Simulation summary

Sr2CuO2ClI [I4mm] by OFR2 → density of states within about 0.2 eV of the Fermi level 0.127 states/eV per atom
TiNi2Si6 [P-3m1], -3% biaxial strain in the (0001) plane by r2SCAN → density of states within about 0.2 eV of the Fermi level 0.338 states/eV per atom, mean in-plane stress, positive in tension -11.08 GPa
Pd5SnPb [P4/mmm] by MS1 → density of states within about 0.2 eV of the Fermi level 0.235 states/eV per atom
ZrNi2In5 [I4/mmm], +0.5% biaxial strain in the (001) plane by PBEsol → density of states within about 0.2 eV of the Fermi level 0.371 states/eV per atom, energy relative to the unstrained cell 0.457 meV/atom, mean in-plane stress, positive in tension 0.793 GPa
Mn4AlC2As [P-6m2], no spin by r2SCAN → density of states within about 0.2 eV of the Fermi level 0.870 states/eV per atom, energy relative to the ferromagnetic start 561.9 meV per Mn atom
CoS [P4_2/mmc] by r2SCAN (remark: doubtful) → density of states within about 0.2 eV of the Fermi level 0.989 states/eV per atom, mean Fermi velocity 2.531 10⁵ m/s
Ta2RuCo3 [R-3m] by PBEsol → density of states within about 0.2 eV of the Fermi level 1.474 states/eV per atom
V4Pd3Pt [Fmm2], on the lattice of Ti4Pd3Pt by PBEsol → density of states within about 0.2 eV of the Fermi level 1.244 states/eV per atom, spin polarisation near the Fermi level -17.20 %, largest spin moment on one atom 0.470 μB
Ba2Pb2As2O [I4/mmm] by LDA → density of states within about 0.2 eV of the Fermi level 0.155 states/eV per atom
Ni7Pt2 [P-31m] by r2SCAN → density of states within about 0.2 eV of the Fermi level 1.329 states/eV per atom, spin polarisation near the Fermi level -77.82 %, largest spin moment on one atom 0.834 μB
LaIrGe2 [Cmcm] by LDA → density of states within about 0.2 eV of the Fermi level 0.527 states/eV per atom
RuCu5Pd3 [Imm2] by WC → density of states within about 0.2 eV of the Fermi level 0.932 states/eV per atom, spin polarisation near the Fermi level -23.83 %, largest spin moment on one atom 0.826 μB
MgHg3S2Se2 [R-3m] by TM → density of states within about 0.2 eV of the Fermi level 0.393 states/eV per atom
SrTiNiAs2 [I-4m2], on the lattice of SrVNiAs2 by PBEsol → density of states within about 0.2 eV of the Fermi level 0.221 states/eV per atom
Ti2Cu3 [P4/nmm], +3.6% biaxial strain in the (001) plane, other dimensions held by r2SCAN → density of states within about 0.2 eV of the Fermi level 0.363 states/eV per atom, spin polarisation near the Fermi level -3.21 %, largest spin moment on one atom 0.354 μB, mean in-plane stress, positive in tension 10.06 GPa
Cu3AsSe4 [P-43m] by LDA → density of states within about 0.2 eV of the Fermi level 0.383 states/eV per atom
Ba2InBi5 [I4mm], -1.2% uniaxial strain along [110] by PBEsol → density of states within about 0.2 eV of the Fermi level 0.589 states/eV per atom, energy relative to the unstrained cell 0.441 meV/atom, uniaxial stress, positive in tension -0.372 GPa
Zr5Te4 [I4/m], +1.6% biaxial strain in the (001) plane, other dimensions held by OFR2 → density of states within about 0.2 eV of the Fermi level 0.669 states/eV per atom
CoRuAl [I4mm] by BEEF-vdW → density of states within about 0.2 eV of the Fermi level 0.672 states/eV per atom, mean Fermi velocity 3.273 10⁵ m/s, spin polarisation near the Fermi level 9.02 %, largest spin moment on one atom 1.448 μB, magnetocrystalline anisotropy (positive for an easy axis) 0.235 meV/atom, magnetocrystalline anisotropy per volume (positive for an easy axis) 2.923 MJ/m³
MoPd [Pmma] by PBEsol → density of states within about 0.2 eV of the Fermi level 0.821 states/eV per atom, mean Fermi velocity 3.618 10⁵ m/s
NbNi2 [Fd-3m], -1.6% biaxial strain in the (001) plane by PBEsol → density of states within about 0.2 eV of the Fermi level 1.634 states/eV per atom, energy relative to the unstrained cell 6.828 meV/atom, mean in-plane stress, positive in tension -5.470 GPa
YPd4Cu2Si [R-3m], +1.5% biaxial strain in the (0001) plane, other dimensions held by v2-sregTM → density of states within about 0.2 eV of the Fermi level 0.478 states/eV per atom
Ni3Co2 [Cmmm], on the lattice of Rh3Co2 by r2SCAN → density of states within about 0.2 eV of the Fermi level 0.767 states/eV per atom, spin polarisation near the Fermi level -61.00 %, largest spin moment on one atom 2.118 μB
MnAlSbS [R3m] by PBEsol (remark: not the ground state) → density of states within about 0.2 eV of the Fermi level 0.195 states/eV per atom, mean Fermi velocity 1.800 10⁵ m/s, spin polarisation near the Fermi level -67.31 %, largest spin moment on one atom 4.123 μB